Simulation summary

[DFT (LDA)] Cu3Pt [P4/nmm, No. 129], +2.4% biaxial strain in the (001) plane, other dimensions held: density of electronic states g(E) within roughly 0.2 eV on either side of the Fermi level = 0.523 states/eV per atom
[DFT (r2SCAN)] Ru2W3 [R-3m, No. 166]: E_form = 0.28 eV/atom
[hybrid DFT (HSE06)] Au3Ta [Pmmn, No. 59]: E_form = 0.00 eV/atom
[r2SCAN+D3(BJ)] ZrNiAs [Cmcm], +1.6% biaxial strain in the (001) plane: density of electronic states g(E) within roughly 0.2 eV on either side of the Fermi level = 0.790 states/eV per atom, E_strained − E_unstrained = 5.083 meV/atom, mean in-plane stress (negative in compression) = 2.979 GPa